First-principles data

With HSE06+D3, we obtain for lanthanum lead iodide (La2PbI2) in R-3m, No. 166 a lattice constant a of 4.647 Å, a c of 32.91 Å, a ρ_calc of 5.979 g/cc, a mean nearest-neighbor separation of 3.263 Å and an average layer-to-layer distance of 10.97 Å.
With r²SCAN, we obtain for a Ge dopant on an As site (site 3 of 4) in indium gallium arsenide (In6GaAs7) in P1, No. 1 (1 in 14) a lattice constant a of 6.054 Å, a lattice constant b of 7.371 Å, a c of 9.587 Å, an average bond length at the dopant site (4 nearest neighbors) of 2.602 Å and a ΔV_atom/V_atom of 0.115 %.